Simulation summary

Al(CH3)3 adsorbed on Al-terminated γ-TiAl(110) precovered with 8.8 CH3 per nm², in-plane cell area 1.37 nm²
functional: rev-vdW-DF2
remark: this method missed its lab check on clean surfaces; the surface itself rearranges; an adsorbed state may be short-lived; it may split as it lands; the layer has a lower arrangement that the search missed; the search may have missed a lower arrangement of the layer; may include a further rebuilding of the surface; the layer is metastable
energy of adsorption (negative = exothermic): -0.48 eV

CH$_3$OH* on Rh(111) at an acac precoverage of 1.3 nm⁻², 1.57 nm² cell, acac: acetylacetonate
functional: optB88-vdW//rev-vdW-DF2
remark: the same calculation in rev-vdW-DF2 missed its lab check on clean surfaces
energy of adsorption (negative = exothermic): -0.90 eV

CH$_3$OH on Ru(0001) with 5.9 preadsorbed CO per nm², in-plane cell area 1.02 nm²
functional: optB88-vdW//rev-vdW-DF2
remark: the same calculation in rev-vdW-DF2 missed its lab check on clean surfaces
energy of adsorption (negative = exothermic): -1.07 eV
weakening of adsorption relative to the clean surface (positive if weaker): -0.28 eV

CoH(PF$_3$)$_4$/Si-terminated CoSi$_2$(111) with an H precoverage of 8.1 nm⁻², in-plane cell area 1.49 nm²
functional: rev-vdW-DF2
remark: this method missed its lab check on clean surfaces; the layer has a lower arrangement that the search missed
energy of adsorption (negative = exothermic): -0.74 eV
weakening of adsorption relative to the clean surface (positive if weaker): -0.19 eV

atomic N adsorbed on GaN(10-10), with one F on each top Ga and one H on each top N, 1.01/nm² coverage
functional: RPBE-D3//r²SCAN+rVV10
remark: not checked against measurements; at best metastable, as a reacted form is lower in r2SCAN+rVV10; a bond of the surface opens
adsorption energy, defined as E(adsorbate/surface) − E(surface) − E(free adsorbate): -1.08 eV
E$_{ads}$ (vs. ½ N$_2$): 3.97 eV

AlEt3 adsorbed on bare monoclinic HfO2(001), coverage 0.95 per nm², intact
functional: r²SCAN+rVV10
remark: not checked against measurements; counts from the monomer, though the vapour can be largely dimers; the surface is metastable, as it has a lower form; at best metastable, as a reacted form is lower in r2SCAN+rVV10
adsorption energy, defined as E(adsorbate/surface) − E(surface) − E(free adsorbate): -2.74 eV

octafluorocyclobutane adsorbed on fluorinated bixbyite In2O3(111), with 3.4 bridging F per nm², not dissociated, surface concentration 0.56E14 cm-2
functional: RPBE-D3//r²SCAN+rVV10
remark: not checked against measurements
adsorption energy, defined as E(adsorbate/surface) − E(surface) − E(free adsorbate): -0.21 eV

Al(N(CH3)2)3 adsorbed on Al/Ni-terminated NiAl(110) precovered with 12.2 Al per nm², 1.64 nm² cell
functional: optB88-vdW//rev-vdW-DF2
remark: the same calculation in rev-vdW-DF2 missed its lab check on clean surfaces
energy of adsorption (negative = exothermic): -2.50 eV
weakening of adsorption relative to the clean surface (positive if weaker): 0.19 eV

SiH4 adsorbed on Mo(321) precovered with 10.8 F per nm², 1.11 nm² cell
functional: r²SCAN+rVV10//rev-vdW-DF2
remark: the same calculation in rev-vdW-DF2 missed its lab check on clean surfaces; the layer rearranges into a higher form than its reference, and a lower one may exist; an adsorbed state may be short-lived; it may split as it lands
energy of adsorption (negative = exothermic): -0.96 eV

HF adsorbed on Al/Cu-terminated θ-CuAl2(101)
functional: RPBE//rev-vdW-DF2
remark: the same calculation in rev-vdW-DF2 missed its lab check
energy of adsorption (negative = exothermic): -0.06 eV

Ir(acac)3 adsorbed on Ir(211) precovered with 1.1 acac per nm², 1.82 nm² cell, acac: acetylacetonate
functional: r²SCAN+rVV10//rev-vdW-DF2
remark: the same calculation in rev-vdW-DF2 missed its lab check on clean surfaces
energy of adsorption (negative = exothermic): -3.40 eV
weakening of adsorption relative to the clean surface (positive if weaker): 0.59 eV

TiF$_3$ on the mixed silicon/titanium-terminated Ti$_5$Si$_3$ (0001) surface
functional: RPBE//rev-vdW-DF2
remark: the same calculation in rev-vdW-DF2 missed its lab check; the program warned about an electronic state
energy of adsorption (negative = exothermic): -2.45 eV
formation energy w.r.t. Ti(s) + HF(g) + H$_2$(g): -5.81 eV

H$_2$O$_2$ adsorbed on the bare (111) facet of Pd, not dissociated, surface concentration 0.95E14 cm-2
functional: r²SCAN+rVV10
remark: this method missed its lab check; at best metastable, as a reacted form is lower in r2SCAN+rVV10
adsorption energy, defined as E(adsorbate/surface) − E(surface) − E(free adsorbate): -0.64 eV

CO on the Si-terminated RhSi(011) surface (MnP type, axes b < a < c) with a precoverage of 6.3 Cl per nm², in-plane cell area 1.58 nm²
functional: RPBE//rev-vdW-DF2
remark: the same calculation in rev-vdW-DF2 missed its lab check on clean surfaces
energy of adsorption (negative = exothermic): -0.83 eV
weakening of adsorption relative to the clean surface (positive if weaker): -0.03 eV

atomic I adsorbed on Si-terminated tetragonal WSi2(112) precovered with 18.5 W per nm², 1.24 nm² cell
functional: optB88-vdW//rev-vdW-DF2
remark: the same calculation in rev-vdW-DF2 missed its lab check on clean surfaces; the layer is metastable
energy of adsorption (negative = exothermic): -4.35 eV
weakening of adsorption relative to the clean surface (positive if weaker): -1.59 eV

EtOH adsorbed on 4H-SiC(000-1), with one H on each top C atom, not dissociated, surface concentration 1.02E14 cm-2
functional: HSE06-D3//r²SCAN+rVV10
remark: not checked against measurements
adsorption energy, defined as E(adsorbate/surface) − E(surface) − E(free adsorbate): -0.32 eV